tetragonal In₈PtMg₂ in P4/mmm was studied in r2SCAN, where its electric field gradient (EFG) Vzz at magnesium nuclei equals 0.50 ×10²¹ V/m², its EFG asymmetry parameter η at the Mg site equals 0.00, its magnitude of CQ(Mg) equals 2.38 MHz and its maximum magnesium nuclear quadrupole resonance (NQR) frequency equals 0.715 MHz.

Within r2SCAN+U, monoclinic Fe₂P₅O₁₆ in P2/c is found to have an electric field gradient (EFG) Vzz at iron nuclei of 1.24 ×10²¹ V/m² and an EFG asymmetry parameter η at the Fe site of 0.62.